Relaxed structures from a DFT study of interstitial Ni at the As core of the Frank partial of vacancy type in GaAs (F-43m)

They can include metastable forms and reference structures, such as a clean host or a free molecule. Learned potentials proposed many of the starting structures, and made any amorphous part.

The defect in the dipole's cell (As308Ga308Ni), relaxed in r2SCAN:
617
Lattice="21.3215 -21.2769 -1.8854 20.0624 21.2769 1.9412 0 0 16.0337" pbc="T T T"
As 23.989 -11.884 0.05
As 30.854 -11.157 0.028
Ga 26.313 -11.053 0.031
As 26.303 -8.591 0.036
Ga 28.541 -7.597 0.015
As 33.069 -7.403 0.047
Ga 7.854 -6.685 0.041
As 28.506 -5.191 0.027
Ga 24.01 -4.551 0.043
As 7.89 -4.223 0.029
Ga 30.55 -3.868 0.041
Ga 10.258 -3.698 -0.047
Ga 3.348 -2.982 0.027
As 24.096 -2.116 0.041
Ga 29.534 -1.69 0.036
Ga 26.357 -1.224 0.023
As 3.491 -0.497 0.037
As 37.712 -0.35 0.048
As 19.116 -18.345 0.089
Ga 21.507 -17.586 0.089
As 21.601 -15.123 0.07
Ga 23.964 -14.35 0.056
Ga 16.955 -14.11 0.076
As 17.01 -11.646 0.069
Ga 19.357 -10.958 0.064
Ga 12.433 -10.427 0.076
As 19.385 -8.507 0.061
As 12.448 -7.975 0.086
Ga 21.708 -7.764 0.053
Ga 14.817 -7.417 0.058
Ga 35.278 -6.234 0.06
As 21.709 -5.317 0.053
As 14.846 -4.986 0.061
Ga 17.19 -4.349 0.064
As 35.281 -3.714 0.055
Ga 37.641 -2.844 0.057
As 17.245 -1.927 0.084
Ga 19.559 -1.181 0.065
Ga 12.658 -0.868 0.087
As 12.74 1.44 0.837
As 7.434 6.154 1.928
Ga 9.505 7.655 1.858
As 14.088 7.709 1.935
Ga 11.688 11.394 1.933
Ga 27.5 -14.318 2.019
As 27.501 -11.801 2.041
Ga 29.685 -10.563 2.045
Ga 25.161 -7.775 2.043
As 25.152 -5.322 2.045
Ga 27.406 -4.377 2.032
As 4.481 -3.876 2.032
As 27.719 -1.946 2.034
Ga 22.99 -1.256 2.049
As 34.067 -0.297 2.043
Ga 4.797 0.292 2.019
Ga 31.873 0.994 2.03
As 22.978 1.172 2.044
Ga 25.286 1.95 2.032
As 5.008 2.793 1.993
As 32.159 3.474 2.02
Ga 7.449 3.556 1.985
Ga 34.545 4.027 2.023
As 25.292 4.355 2.022
As 18.513 4.522 2.033
Ga 27.64 4.915 2.019
Ga 20.808 5.296 2.02
As 34.659 6.511 2.012
As 27.724 7.346 2.004
As 20.84 7.733 1.995
Ga 30.103 7.846 2.007
Ga 23.155 8.465 1.997
Ga 16.333 8.597 1.977
As 30.126 10.3 1.998
As 23.181 10.905 1.983
As 16.315 11.043 1.956
Ga 25.521 11.576 1.988
Ga 18.616 11.867 1.969
As 25.551 14.019 1.976
As 18.638 14.324 1.958
Ga 20.975 15.094 1.967
As 21.041 17.554 1.957
As 22.698 -18.414 2.095
Ga 17.947 -17.494 2.092
As 25.145 -15.158 2.062
As 18.075 -15.017 2.079
Ga 20.438 -14.285 2.076
As 20.492 -11.821 2.067
As 13.553 -11.351 2.07
Ga 22.831 -11.056 2.056
Ga 15.906 -10.732 2.074
As 22.85 -8.596 2.054
As 15.928 -8.283 2.075
As 29.754 -8.107 2.052
As 8.955 -7.599 2.054
Ga 18.274 -7.636 2.067
Ga 11.305 -7.002 2.062
Ga 31.891 -6.746 2.057
As 18.294 -5.197 2.07
As 11.317 -4.52 2.063
Ga 20.609 -4.463 2.059
Ga 13.731 -4.186 2.085
As 31.882 -4.24 2.051
Ga 6.865 -3.245 2.05
Ga 34.055 -2.918 2.054
As 20.682 -2.025 2.061
As 13.715 -1.796 2.108
Ga 16.08 -1.097 2.069
As 7.118 -0.756 2.058
Ga 38.954 0.454 2.051
As 16.241 1.302 2.072
Ga 18.515 2.093 2.053
Ga 13.903 5.311 2.127
As 11.493 4.859 2.495
As 12.697 1.534 3.342
As 10.854 6.986 3.747
Ga 12.898 8.344 3.925
As 12.901 10.768 3.94
As 19.97 20.872 3.946
Ga 26.295 -11.055 4.046
As 12.452 -7.96 4.044
Ga 28.507 -7.557 4.048
Ga 3.346 -2.976 4.028
Ga 29.529 -1.686 4.02
Ga 26.357 -1.227 4.046
As 3.491 -0.491 4
Ga 1.16 0.391 3.994
As 30.532 0.504 4.039
Ga 35.362 0.519 4.038
As 26.388 1.152 4.045
Ga 21.846 2.013 4.046
Ga 15.027 2.144 3.987
As 8.549 2.588 4.038
As 35.624 3.047 4.031
Ga 3.775 3.641 3.977
As 28.732 4.111 4.042
As 21.899 4.445 4.033
Ga 31.122 4.47 4.037
Ga 24.208 5.183 4.041
Ga 17.42 5.352 4.04
As 31.214 6.926 4.017
Ga 33.58 7.467 4.019
As 24.268 7.611 4.002
As 17.443 7.784 3.992
Ga 26.609 8.258 3.987
Ga 19.736 8.581 4.002
As 26.64 10.689 3.986
As 19.748 11.028 3.979
Ga 29.015 11.222 3.999
Ga 15.141 11.797 3.96
Ga 22.072 11.78 3.985
As 22.111 14.234 3.974
As 15.153 14.271 3.95
Ga 24.461 14.933 3.983
Ga 17.47 15.136 3.96
As 17.504 17.603 3.95
Ga 19.871 18.396 3.957
As 19.118 -18.347 4.099
Ga 21.508 -17.588 4.1
As 21.598 -15.126 4.083
Ga 23.959 -14.353 4.072
Ga 16.955 -14.116 4.082
As 23.977 -11.887 4.064
As 17.011 -11.652 4.075
Ga 19.358 -10.96 4.073
Ga 12.44 -10.413 4.059
As 26.291 -8.59 4.051
As 19.387 -8.509 4.07
Ga 21.711 -7.766 4.061
Ga 14.818 -7.401 4.091
As 33.073 -7.436 4.056
Ga 7.86 -6.673 4.063
Ga 35.277 -6.249 4.065
As 21.711 -5.319 4.062
As 28.488 -5.163 4.05
As 14.842 -4.966 4.11
Ga 24.013 -4.554 4.052
Ga 17.187 -4.335 4.074
As 7.9 -4.205 4.07
Ga 30.545 -3.862 4.054
As 35.279 -3.724 4.054
Ga 37.638 -2.847 4.065
As 24.096 -2.118 4.056
As 17.235 -1.912 4.064
Ga 19.551 -1.173 4.053
Ga 12.68 -0.78 4.112
As 37.711 -0.352 4.053
Ga 8.239 0.083 4.136
As 19.542 1.258 4.086
As 15.151 4.534 4.053
Ga 10.265 -3.671 4.166
Ga 10.984 3.205 4.199
As 10.34 -1.245 4.804
Ga 28.606 1.823 4.801
Ga 9.566 7.403 5.809
As 7.373 6.155 5.909
As 13.999 7.542 5.942
As 9.588 9.94 5.866
Ga 11.685 11.348 5.941
As 27.502 -11.807 6.047
Ga 29.714 -10.631 5.984
As 29.769 -8.156 6.023
As 4.466 -3.866 6.038
As 34.127 -0.33 6.05
Ga 4.664 0.329 6.023
Ga 31.932 0.873 6.04
As 22.93 1.162 6.048
Ga 25.21 1.911 6.038
As 4.957 2.812 5.993
As 32.157 3.409 6.029
Ga 7.375 3.605 6.008
Ga 34.531 4.017 6.034
As 25.331 4.337 6.028
Ga 27.664 5.052 6.024
Ga 20.799 5.287 6.041
As 34.658 6.502 6.026
As 27.711 7.447 6.012
As 20.857 7.728 6.001
Ga 30.108 7.866 6.015
Ga 16.254 8.52 5.986
Ga 23.168 8.47 6.005
As 30.135 10.317 6.006
As 23.188 10.91 5.991
As 16.286 10.985 5.967
Ga 25.533 11.565 5.997
Ga 18.593 11.841 5.979
As 25.561 14.017 5.99
As 18.627 14.304 5.966
Ga 20.967 15.086 5.974
As 21.038 17.549 5.963
As 22.698 -18.413 6.111
Ga 17.946 -17.494 6.1
As 25.152 -15.156 6.079
As 18.074 -15.016 6.089
Ga 20.437 -14.285 6.087
Ga 27.511 -14.318 6.054
As 20.49 -11.821 6.078
As 13.544 -11.33 6.076
Ga 22.828 -11.054 6.07
Ga 15.906 -10.747 6.081
As 22.847 -8.594 6.067
As 15.932 -8.303 6.082
Ga 25.156 -7.774 6.058
As 8.978 -7.599 6.062
Ga 18.273 -7.636 6.075
Ga 11.361 -7.111 6.073
Ga 31.889 -6.756 6.052
As 25.15 -5.319 6.058
As 18.289 -5.198 6.076
As 11.407 -4.681 6.077
Ga 20.603 -4.467 6.066
Ga 27.398 -4.36 6.055
As 31.884 -4.245 6.055
Ga 13.735 -4.008 6.094
Ga 6.832 -3.188 6.06
Ga 34.07 -2.939 6.059
As 20.65 -2.031 6.067
As 27.733 -1.935 6.051
As 13.838 -1.552 6.128
Ga 22.963 -1.265 6.057
Ga 16.189 -1.026 6.078
As 6.919 -0.655 6.076
Ga 38.961 0.451 6.059
As 16.02 1.378 6.11
Ga 18.363 2.113 6.07
As 18.495 4.537 6.065
Ga 13.892 5.088 6.053
As 12.112 3.418 6.337
As 10.374 -1.199 7.333
Ga 28.606 1.825 7.274
As 10.712 6.878 7.846
Ga 12.837 8.216 7.94
As 12.877 10.68 7.942
Ga 28.53 -7.59 8.035
As 28.5 -5.186 8.046
As 7.915 -4.192 8.041
Ga 10.275 -3.633 7.976
Ga 3.352 -2.968 8.043
Ga 26.352 -1.22 8.042
Ga 8.326 0.199 7.951
Ga 1.162 0.392 8.031
As 30.531 0.505 8.039
As 26.388 1.158 8.034
As 19.546 1.258 8.044
As 8.591 2.81 8.024
As 35.625 3.044 8.038
Ga 3.775 3.645 7.999
As 28.732 4.118 8.011
As 21.91 4.445 8.041
Ga 31.124 4.471 8.017
Ga 24.216 5.184 8.016
As 31.215 6.927 8.017
Ga 33.577 7.482 8.023
As 24.27 7.612 8.014
As 17.449 7.782 7.986
Ga 26.611 8.258 8.033
Ga 19.743 8.58 7.995
As 26.641 10.69 8.012
As 19.751 11.027 7.984
Ga 29.015 11.224 8.01
Ga 15.114 11.764 7.962
Ga 22.074 11.783 7.991
As 22.111 14.237 7.981
As 15.143 14.25 7.956
Ga 24.46 14.941 7.985
Ga 17.463 15.127 7.966
As 17.503 17.599 7.957
Ga 19.876 18.397 7.965
As 19.993 20.875 7.954
As 19.115 -18.346 8.107
Ga 21.504 -17.584 8.11
As 21.601 -15.123 8.092
Ga 23.964 -14.349 8.086
Ga 16.957 -14.113 8.094
As 23.984 -11.884 8.074
As 17.013 -11.65 8.087
Ga 26.306 -11.057 8.061
Ga 19.358 -10.959 8.082
Ga 12.435 -10.421 8.091
As 26.298 -8.593 8.059
As 19.386 -8.507 8.079
As 12.45 -7.965 8.101
Ga 21.708 -7.764 8.072
Ga 14.815 -7.396 8.072
As 33.07 -7.438 8.055
Ga 7.867 -6.662 8.056
Ga 35.275 -6.253 8.072
As 21.708 -5.317 8.07
As 14.841 -4.959 8.071
Ga 24.008 -4.551 8.061
Ga 17.187 -4.328 8.079
Ga 30.546 -3.865 8.057
As 35.279 -3.727 8.069
Ga 37.637 -2.85 8.073
As 24.093 -2.115 8.058
As 17.229 -1.905 8.1
Ga 29.53 -1.687 8.053
Ga 19.547 -1.173 8.082
Ga 12.685 -0.586 8.11
As 3.497 -0.482 8.053
As 37.71 -0.354 8.064
Ga 35.361 0.517 8.061
Ga 21.848 2.012 8.051
Ga 10.738 4.358 8.126
As 15.096 4.531 8.107
Ga 17.376 5.352 8.075
Ga 14.925 2.13 8.224
As 12.572 1.744 8.916
Ga 9.498 7.575 9.816
As 14.093 7.668 9.948
As 9.539 10.041 9.907
Ga 11.689 11.348 9.937
Ga 29.699 -10.592 10.043
As 29.761 -8.129 10.048
Ga 27.403 -4.373 10.05
As 4.502 -3.853 10.044
Ga 6.889 -3.194 10.04
As 7.17 -0.681 10.024
Ga 4.813 0.302 10.031
Ga 31.873 0.994 10.047
Ga 25.285 1.951 10.048
As 4.976 2.804 10.018
As 32.16 3.473 10.037
Ga 7.378 3.6 10.01
Ga 34.546 4.026 10.039
As 25.293 4.356 10.04
Ga 27.641 4.916 10.036
Ga 20.811 5.3 10.044
As 7.383 6.175 9.961
As 34.661 6.51 10.028
As 27.726 7.348 10.022
As 20.847 7.738 10.01
Ga 30.106 7.846 10.023
Ga 23.161 8.472 10.014
Ga 16.339 8.589 9.983
As 30.13 10.301 10.014
As 23.19 10.914 9.999
As 16.31 11.031 9.971
Ga 25.529 11.589 10.004
Ga 18.615 11.864 9.983
As 25.564 14.036 9.992
As 18.638 14.321 9.974
Ga 20.977 15.097 9.982
As 21.044 17.557 9.974
As 22.694 -18.414 10.117
Ga 17.946 -17.495 10.11
As 25.151 -15.161 10.094
As 18.075 -15.018 10.098
Ga 20.439 -14.286 10.097
Ga 27.509 -14.32 10.084
As 20.492 -11.822 10.087
As 27.503 -11.806 10.07
As 13.554 -11.351 10.084
Ga 22.83 -11.055 10.08
Ga 15.906 -10.73 10.086
As 22.849 -8.595 10.074
As 15.928 -8.28 10.083
Ga 25.159 -7.775 10.064
As 8.962 -7.595 10.063
Ga 18.274 -7.63 10.082
Ga 11.31 -6.988 10.074
Ga 31.891 -6.755 10.057
As 25.151 -5.321 10.063
As 18.292 -5.191 10.081
As 11.323 -4.503 10.074
Ga 20.607 -4.46 10.075
As 31.884 -4.247 10.058
Ga 13.727 -4.122 10.079
Ga 34.055 -2.921 10.065
As 20.677 -2.022 10.074
As 27.717 -1.943 10.05
As 13.692 -1.722 10.087
Ga 22.985 -1.254 10.066
Ga 16.069 -1.072 10.096
As 34.067 -0.299 10.057
Ga 38.952 0.453 10.065
As 22.977 1.174 10.056
As 16.237 1.322 10.096
Ga 18.508 2.097 10.072
As 18.517 4.526 10.063
Ga 13.971 5.272 10.129
As 11.557 4.739 10.524
As 12.738 1.493 11.457
As 10.864 6.893 11.694
Ga 12.913 8.297 11.94
As 12.895 10.733 11.949
Ga 28.518 -7.568 12.05
Ga 3.348 -2.978 12.038
Ga 29.532 -1.689 12.034
As 3.49 -0.493 12.004
Ga 1.159 0.391 12.005
Ga 15.037 2.137 12.033
As 8.55 2.555 12.026
As 35.624 3.047 12.048
Ga 3.769 3.638 12.014
As 31.215 6.925 12.033
Ga 33.581 7.467 12.034
As 24.269 7.613 12.019
As 17.443 7.788 12.007
Ga 26.61 8.261 12.004
Ga 19.739 8.583 12.014
As 26.643 10.693 12.002
As 19.752 11.032 11.993
Ga 29.019 11.225 12.013
Ga 15.135 11.783 11.974
Ga 22.077 11.787 11.999
As 22.12 14.244 11.988
As 15.15 14.261 11.963
Ga 24.473 14.95 11.997
Ga 17.468 15.131 11.974
As 17.502 17.6 11.965
Ga 19.87 18.395 11.972
As 19.967 20.872 11.96
As 19.118 -18.346 12.118
Ga 21.508 -17.59 12.122
As 21.6 -15.126 12.103
Ga 23.963 -14.355 12.098
Ga 16.953 -14.115 12.098
As 23.982 -11.888 12.085
As 17.009 -11.65 12.09
Ga 26.301 -11.055 12.072
Ga 19.356 -10.959 12.089
Ga 12.44 -10.415 12.072
As 26.295 -8.59 12.069
As 19.385 -8.508 12.084
As 12.452 -7.963 12.053
Ga 21.709 -7.764 12.078
Ga 14.816 -7.397 12.092
As 33.073 -7.426 12.059
Ga 7.857 -6.681 12.066
Ga 35.278 -6.242 12.075
As 21.71 -5.318 12.077
As 28.493 -5.171 12.058
As 14.841 -4.962 12.094
Ga 24.012 -4.552 12.068
Ga 17.187 -4.336 12.088
As 7.897 -4.216 12.059
Ga 30.548 -3.866 12.062
As 35.28 -3.72 12.067
Ga 37.64 -2.844 12.079
As 24.096 -2.117 12.071
As 17.235 -1.913 12.077
Ga 19.551 -1.174 12.071
Ga 26.357 -1.228 12.064
As 37.711 -0.35 12.069
As 30.533 0.502 12.056
Ga 35.361 0.519 12.053
As 26.388 1.152 12.061
As 19.553 1.258 12.097
Ga 21.853 2.014 12.062
As 28.734 4.11 12.059
As 21.901 4.447 12.054
As 15.131 4.528 12.111
Ga 31.123 4.47 12.053
Ga 24.211 5.186 12.06
Ga 17.407 5.355 12.065
Ga 10.262 -3.691 12.181
Ga 12.678 -0.812 12.151
Ga 8.236 0.058 12.154
Ga 10.998 3.069 12.251
As 10.335 -1.278 12.831
Ga 28.606 1.822 12.817
Ga 9.62 7.342 13.836
As 7.418 6.1 13.95
As 9.611 9.923 13.852
Ga 11.684 11.359 13.943
Ga 29.739 -10.639 13.985
As 29.777 -8.159 14.028
As 6.868 -0.757 14.034
Ga 4.649 0.305 14.036
As 4.978 2.787 14.012
As 32.156 3.409 14.046
Ga 7.42 3.533 14.01
As 25.334 4.337 14.045
Ga 27.666 5.051 14.04
As 34.657 6.503 14.042
As 27.71 7.446 14.028
As 14.026 7.594 13.982
As 20.851 7.728 14.018
Ga 30.107 7.867 14.031
Ga 16.272 8.549 14.002
Ga 23.164 8.469 14.021
As 30.135 10.317 14.022
As 23.185 10.908 14.007
As 16.296 11.009 13.985
Ga 25.529 11.562 14.012
Ga 18.601 11.851 13.993
As 25.557 14.012 14.004
As 18.631 14.312 13.982
Ga 20.971 15.09 13.987
As 21.04 17.552 13.976
As 22.709 -18.415 14.128
Ga 17.944 -17.493 14.118
As 25.171 -15.165 14.094
As 18.071 -15.015 14.106
Ga 20.434 -14.284 14.102
Ga 27.541 -14.336 14.075
As 20.49 -11.82 14.094
As 27.522 -11.819 14.06
As 13.542 -11.331 14.092
Ga 22.827 -11.052 14.086
Ga 15.904 -10.745 14.094
As 22.849 -8.592 14.082
As 15.928 -8.301 14.089
Ga 25.159 -7.77 14.072
As 8.969 -7.607 14.074
Ga 18.271 -7.64 14.089
Ga 11.356 -7.137 14.086
Ga 31.891 -6.754 14.061
As 25.153 -5.317 14.073
As 18.289 -5.204 14.089
As 11.407 -4.714 14.085
Ga 20.603 -4.469 14.082
Ga 27.406 -4.369 14.066
As 31.884 -4.242 14.067
Ga 13.745 -4.073 14.101
As 4.442 -3.897 14.052
Ga 6.808 -3.26 14.053
Ga 34.07 -2.937 14.074
As 20.654 -2.034 14.081
As 27.737 -1.942 14.064
As 13.855 -1.633 14.128
Ga 22.967 -1.266 14.073
Ga 16.198 -1.055 14.106
As 34.128 -0.329 14.066
Ga 38.963 0.452 14.075
Ga 31.933 0.873 14.056
As 22.935 1.161 14.065
As 16.061 1.353 14.117
Ga 25.214 1.91 14.056
Ga 18.395 2.109 14.086
Ga 34.531 4.017 14.051
As 18.486 4.534 14.085
Ga 13.88 5.15 14.101
Ga 20.793 5.288 14.059
As 11.581 4.334 14.218
Ga 28.607 1.824 15.29
As 10.317 -1.278 15.354
As 10.791 7.225 15.916
Ga 8.164 0 15.971
Ga 1.162 0.391 16.049
As 8.503 2.464 16.017
Ga 3.794 3.633 16.017
As 28.733 4.118 16.028
Ga 31.123 4.472 16.034
Ga 24.216 5.183 16.031
As 31.214 6.928 16.034
Ga 33.575 7.482 16.04
As 24.265 7.61 16.03
As 17.437 7.78 16.009
Ga 26.607 8.254 16.049
Ga 12.901 8.405 15.962
Ga 19.733 8.572 16.014
As 26.635 10.685 16.028
As 12.916 10.817 15.962
As 19.743 11.02 16.001
Ga 29.008 11.219 16.025
Ga 15.151 11.831 15.981
Ga 22.066 11.771 16.008
As 22.098 14.224 15.996
As 15.16 14.298 15.974
Ga 24.445 14.918 16.001
Ga 17.479 15.15 15.983
As 17.511 17.615 15.973
Ga 19.882 18.404 15.98
As 19.997 20.879 15.97
As 30.532 0.503 16.055
Ga 35.362 0.517 16.079
As 26.39 1.155 16.051
As 19.559 1.25 16.064
Ga 21.858 2.01 16.07
Ga 10.95 2.86 16.119
As 35.623 3.045 16.055
As 21.91 4.442 16.055
As 15.046 4.549 16.143
Ga 17.349 5.348 16.088
Ga 15.03 2.159 16.198
Ni 11.122 5.073 16.377
